{"formula": "CuAu2Pd2Co", "sg": "Pm", "case": "(001) plane strained biaxially by +1%", "xc": "EAM (force field)", "energy relative to the unstrained cell [meV/atom]": 2.223, "mean in-plane stress, positive in tension [GPa]": 2.372}
{"formula": "GaAlN2", "sg": "Cm", "case": "+1.2% biaxial strain in the (001) plane", "xc": "PBE", "longest distance from N to its first shell of neighbours [Å]": 1.991, "strain normal to the (001) plane [%]": -0.828}
{"formula": "GaP", "sg": "R-3m", "case": "+1.5% biaxial strain in the (0001) plane", "xc": "GFN1-xTB (tight binding)", "energy relative to the unstrained cell [meV/atom]": 3.547, "mean in-plane stress, positive in tension [GPa]": 1.524}
{"formula": "Ti2ZrPb3O9", "sg": "Pmm2", "case": "+3% (100) biaxial strain, out-of-plane dimension fixed", "xc": "LDA", "remark": "doubtful", "hole mass (harmonic mean over directions) [m_e]": 0.533}
{"formula": "ReLiO4", "sg": "Fd-3m", "xc": "r²SCAN", "remark": "without LO-TO splitting", "top optical phonon [cm⁻¹]": 1019}
{"formula": "V3HfO8", "sg": "P-4m2", "xc": "PBEsol", "volume [Å³ per atom]": 9.6}
{"formula": "TiZrGe2", "sg": "Pmmn", "xc": "PET-MAD-S 1.6 (machine-learned potential)", "volume [Å³ per atom]": 17.6}
{"formula": "Ga4InP5", "sg": "Imm2", "case": "uniaxial [100] strain of +1.5%", "xc": "PBE", "longest distance from P to its first shell of neighbours [Å]": 2.560, "mean transverse strain [%]": -0.326}
{"formula": "GeSi3O8", "sg": "P2/m", "case": "-3.6% uniaxial strain along [100]", "xc": "rigid-ion Morse (force field)", "volume [Å³ per atom]": 8.5}
{"formula": "BiRuFe2O6", "sg": "R3", "case": "at 5 GPa", "xc": "SCAN", "remark": "not the ground state", "density of states within about 0.2 eV of the Fermi level [states/eV per atom]": 0.321, "spin polarisation near the Fermi level [%]": -99.93, "largest spin moment on one atom [μB]": 3.902}
{"formula": "Cd6Se5Te", "sg": "R3", "case": "+1% uniaxial strain along [0001]", "xc": "MACE-MPA-0 (machine-learned potential)", "volume [Å³ per atom]": 31.4}
{"formula": "Al2PSb", "sg": "R3m", "case": "(0001) plane strained biaxially by +0.5%", "xc": "PBE", "lowest optical phonon at the zone centre (negative if imaginary) [cm⁻¹]": 75.14}
{"formula": "CrMoW2N4", "sg": "P-3m1", "case": "uniaxial [0001] strain of -3%", "xc": "vdW-DF-cx", "remark": "doubtful: the average over energy may be far from the value at the Fermi level itself, and can even change the other way", "density of states within about 0.2 eV of the Fermi level [states/eV per atom]": 0.448}
{"formula": "AlCu2Ni", "sg": "R3m", "xc": "MACE-MPA-0 (machine-learned potential)", "volume [Å³ per atom]": 12.3}
{"formula": "NiPtSi2", "sg": "Pmn21", "xc": "revPBE", "density of states within about 0.2 eV of the Fermi level [states/eV per atom]": 0.298}
{"formula": "ilmenite NaSbO3", "xc": "r²SCAN", "remark": "doubtful", "hole mass (harmonic mean over directions) [m_e]": 4.333}